clean alpha-Al₂O₃ (0001), ordered monolayer of the carboxylic acid C12H24O2 (R-COOH → RCOO* + H*, R = undecyl, H* on a surface anion), 2.56 molecules per square nanometre, with 1 in the computational cell by rev-vdW-DF2 (remark: this kind of calculation missed its lab check; such changes were mostly too negative) -> work function shift relative to the uncoated surface, from the vacuum potential step in the absence of band bending -0.89 eV
unmodified ZrO₂(1̄11) in the monoclinic phase, ordered monolayer of the carboxylic acid C8H8O2 (R-COOH → RCOO* + H*, R = benzyl, H* on a surface anion), 2.25 molecules per square nanometre, with 1 in the computational cell by rev-vdW-DF2 (remark: this kind of calculation missed its lab check; such changes were mostly too negative) -> work function shift relative to the uncoated surface, from the vacuum potential step in the absence of band bending -1.13 eV